{"formula": "monoclinic Na2VS2F", "sg": "C2/m", "xc": "optPBE-vdW", "remark": "doubtful: it includes the strain energy of another functional's geometry", "formation energy per atom [eV per atom]": -1.7}
{"formula": "tetragonal Co3CuAl4", "sg": "P4/mmm", "xc": "r²SCAN", "formation energy per atom [eV per atom]": -0.5}